DFT results

## tetragonal Au2Cu in I4/mmm, tetragonal, Cd(Au), site fraction 1/18
r²SCAN+rVV10 results
remark: doubtful: the cells may differ in a second way, such as a distortion that only some of them made, so their differences needn't come from the stated change
N(E) within ~0.4 eV of EF: 0.263 states/eV per atom

## orthorhombic Ta6NbMo in Cmmm, orthorhombic, Nb(Ta)⁰ (next to 8 Ta), supercell of 32 atoms
DFT (PBEsol) results
N(E) within ~0.4 eV of EF: 1.226 states/eV per atom

## monoclinic LaAg2O4 in C2/c, monoclinic
DFT (PBEsol) results
N(E) within ~0.4 eV of EF: 0.480 states/eV per atom

## orthorhombic CaAg2TeSe4 in Imma, orthorhombic, Te(Ca)⁰, supercell of 32 atoms
BEEF-vdW results
N(E) within ~0.4 eV of EF: 0.253 states/eV per atom

## cubic Ag7Al in Fm-3m, cubic, Si(Al), site fraction 1/4
DFT (PBEsol) results
remark: doubtful
substitution energy E_sub: 0.88 eV

## BaRh2Zn in R3m, neutral Zn vacancy, 32-atom cell
r2SCAN meta-GGA results
mean outward displacement of first-shell atoms from the defect site: -0.034 Å
largest host-atom relaxation distance: 0.289 Å

## monoclinic ordered Sr1.5Ca0.5AuP in Cm, monoclinic
DFT (PBEsol) results
remark: doubtful: it relaxed to a cell whose proportions differ from the given one's by over 8%
polycrystalline longitudinal elastic wave velocity vl: 3.259 km/s
transverse wave speed cT in a polycrystalline solid: 1.740 km/s
θD from the mean sound velocity: 187.8 K

## tetragonal ordered Ba0.5Ca0.5NiSi in P4mm, tetragonal, K(Ba), site fraction 1/4
DFT (PBEsol) results
N(E) within ~0.4 eV of EF: 0.705 states/eV per atom

## rhombohedral Li2OsCl6 in R-3, rhombohedral, isolated sheet, 1 layer thick
rVV10 results
N(E) within ~0.2 eV of EF: 0.712 states/eV per atom
spin polarisation near the Fermi level: -100 %
largest single-site spin moment (m_max): 1.285 μB

## SrAg2SbAs in P4/nmm, (100) surface, 11.5 Å film
DFT-LDA results
remark: doubtful: it includes the strain energy of another functional's geometry
surface energy per unit area: 0.78 J/m2

## Ta3SiGe4 in P-43m
vdW-DF results
mean atomic volume: 25.8 A^3/atom

## cubic Mn2FeAl in F-43m, cubic, V(Al)⁰, supercell of 32 atoms
r²SCAN+rVV10 results
N(E) within ~0.4 eV of EF: 0.877 states/eV per atom
spin polarisation near the Fermi level: -45.53 %

## minium (Pb3O4), Rh(Pb) (6-fold site), site fraction 1/12
DFT (PBEsol) results
cell spin magnetic moment: 1 μB
largest single-site spin moment (m_max): 0.460 μB

## cubic Rh3Sn in Pm-3m, cubic, Sb(Sn), site fraction 1/8
r2SCAN meta-GGA results
a-axis lattice constant: 3.924 Å
average distance from the dopant site to its 12 nearest neighbors: 2.770 Å
atomic volume change ΔΩ/Ω0: 0.031 %

## orthorhombic ordered PbS0.2Te0.4Se0.4 in Imm2, orthorhombic
HSE12 results
remark: doubtful: it includes the strain energy of another functional's geometry
energy of mixing ΔE_mix (reference states: Pb5SSe4 and Pb5STe4, both in space group Immm): 17.34 meV/atom

## tetragonal Sc2Zn2Al in P4/mbm, tetragonal, (100)-oriented surface, film thickness 10.1 Å
PET-OMAD-S (machine-learned potential) results
surface energy per unit area: 1.46 J/m2

## CaGa2AsPO7 in R3
r²SCAN+rVV10 results
remark: doubtful: it includes the strain energy of another functional's geometry
energy of mixing ΔE_mix (reference states: CaGa2As2O7 and CaGa2P2O7, both in space group R32): 0.317 meV/atom

## orthorhombic VWIrRh5 in Amm2, orthorhombic
WC results
N(E) within ~0.4 eV of EF: 0.676 states/eV per atom

## TiNbSi4 in C2/m, (100) surface, 20.4 Å film
HSE12s results
N(E) within ~0.2 eV of EF: 0.410 states/eV per atom

## orthorhombic NaAg3ZrSe2S2 in Cmm2, orthorhombic
Hartree-Fock results
mean atomic volume: 34.0 A^3/atom

## Sc2SnAs in R-3m, Lu substituting for Sc, 1 in 14
r2SCAN meta-GGA results
a-axis lattice constant: 3.795 Å
cell length c: 22.03 Å
average distance from the dopant site to its 3 nearest neighbors: 2.794 Å
atomic volume change ΔΩ/Ω0: 0.742 %

## tetragonal Ca2TiRh4As3 in P-4m2, tetragonal, Ca(i)⁰, 30-atom host supercell, chemical potentials taken from the elemental phases
r²SCAN+SOC results
remark: doubtful: it includes the strain energy of another functional's geometry
ΔEf: 3.13 eV

## hexagonal Zr3Ir2AuAl3 in P-62m, hexagonal
PET-MAD-S 1.6 (machine-learned potential) results
lowest zone-center optical phonon frequency (negative if imaginary): 93.34 cm^-1

## rhombohedral ordered Ga0.875Al0.125P0.5As0.5 in R3m, rhombohedral, Cd(Ga) (site 2 of 7), Cd doping level: 14.3%
r2SCAN meta-GGA results
remark: doubtful: the k-mesh, or the interpolation on it, may be too coarse
cell spin magnetic moment: 0.353 μB
largest single-site spin moment (m_max): 0.181 μB

## monoclinic Bi4Sb2Se4Te5 in Cm, monoclinic, isolated sheet, 1 layer thick
r²SCAN+D3(BJ) results
electron effective mass m*: 0.13 m_0

## monoclinic InAl5As6 in Pm, monoclinic
PET-MAD-S 1.6 (machine-learned potential) results
bulk modulus K: 65 GPa

## Lu2TiO5 in Cmcm
HSE06 hybrid DFT results
E_f: -3.50 eV per atom

## tetragonal UFeAs2 in P4/nmm, tetragonal, (100)-oriented surface, film thickness 3.9 Å
DFT (PBEsol) results
remark: doubtful
surface energy per unit area: 1.27 J/m2

## cubic Hf3VC4 in Pm-3m, cubic
PBEsol+DMFT results
highest long-lived on-site d-electron moment in the paramagnetic (PM) phase: 0.180 μB
maximum equal-time d-shell moment: 1.754 μB

## tetragonal Ag3Te2 in P-421m, tetragonal, (001)-oriented surface, film thickness 5.1 Å
BLYP results
remark: doubtful: it includes the strain energy of another functional's geometry
surface energy per unit area: 0.11 J/m2

## α-V2O5 in Pmmn, Na substituting for V, 1 in 8
optB88-vdW results
cell spin magnetic moment: 2.001 μB
largest single-site spin moment (m_max): 0.815 μB

## rhombohedral SnZrO3 in R-3, rhombohedral, isolated sheet, 3 layers thick
rVV10 results
theoretical band gap Eg: 2.29 eV